CaF2 (111) surface, top Ca atom (originally bonded to 7 F) carrying 2 I (the surface has 2 F fewer), 1.52 nm² cell by r2SCAN+rVV10 (remark: a state may be metastable) => Ca Bader charge 1.64 e, summed ligand Bader charge -1.53 e, displacement of the Ca atom toward the vacuum 0.05 angstrom, minimum Ca-surface bond length 2.26 angstrom, number of bonds anchoring the calcium atom to the surface that remain 5